Simulation summary

Formula, Symmetry, Method, Remark, Result
tetragonal KLiPt3Ga4, No. 123, DFT (PBE), -, calculated bandgap 0.00 eV
Na-doped SnSe (10^19.5 cm⁻³) grown at 500 °C with an anion share of 1, -, VASP (PBEsol with hybrid band edges), "in holes, at the solubility limit", log10 of the doping limit per cubic centimeter 20.05